{"formula": "Bi5SbTe9", "sg": "P3m1", "case": "neutral Te vacancy (site 5 of 9), 45-atom cell", "xc": "DSH+SOC", "remark": "doubtful: the k-points may have missed a band edge, or a crossing of bands", "theoretical energy separation between the highest filled and lowest empty states [eV]": 0.177}